Calculated properties

According to RPBE//rev-vdW-DF2, the conversion of surface-bound WCl5 and AlH3 into surface-bound AlH3Cl and WCl4 on W(110) (remark: the barrier may be far too high, as the path may not begin at the reactant's lowest pose; only an estimate, as no saddle converged) has an activation barrier from the separately adsorbed reactants of 1.61 eV.